Calculated properties

| crystal | space group | case | functional | result |
|---|---|---|---|---|
| La₂O₆ScY | P2₁/c, #14 | -0.8% biaxial strain parallel to (001) | HSE06 | longest distance from Y to its first shell of neighbours 2.270 Å; strain normal to the (001) plane 0.815 % |
| As₄Ca | P2₁/c, #14 | - | vdW-DF3-opt1 | calculated band gap 0.4 eV |